Calculated properties

According to r²SCAN on HSE06 geometries, Nb on Zr's site in monoclinic ZrO2 (P21/c) (charge -1, spin 1, about C1 symmetry, nucleus: O with 3 Zr at 2.14 to 2.23 Å and 1 Nb at 2.23 Å, 2.23 Å from the atom with the most spin) has a quadrupole coupling eQVzz/h of ¹⁷O of -0.72 MHz and a net spin on the atom (in its Voronoi cell) of 0.060 electrons.
According to PBEsol on HSE06 geometries, Rh on Hf's site in monoclinic HfO2 (P21/c) (charge +2, spin 3/2, about C1 symmetry, nucleus: O with 3 Hf at 2.05 to 2.12 Å, 5.18 Å from the atom with the most spin) (remark: a lower, rearranged state exists; the sign means little, as η is near 1) has a quadrupole coupling eQVzz/h of ¹⁷O of -0.82 MHz.
According to r²SCAN on HSE06 geometries, Ca on Al's site next to interstitial Cu in alpha-Al2O3 (R-3c) (charge -1, spin 1/2, about C3 symmetry, nucleus: O with 4 Al at 1.80 to 2.00 Å, 4.42 Å from the atom with the most spin, mean of 3 alike) (remark: this charge is never the stable one; the sign means little, as η is near 1) has a quadrupole coupling eQVzz/h of ¹⁷O of -2.10 MHz.